compound & symmetry & functional & result \\
\hline
Sc4Al4O11 & P1 & r2SCAN+rVV10 & mass per unit volume 4.19 g/cm^3; formation energy with respect to competing phases 84 meV atom⁻¹; cohesive energy E$_c$ 6.78 eV per atom \\
LiTlIn2 & Fm-3m & r2SCAN+rVV10 & mass per unit volume 7.46 g/cm^3; formation energy with respect to competing phases 159 meV atom⁻¹; cohesive energy E$_c$ 2.35 eV per atom; D(E$_F$) 0.27 per eV per atom \\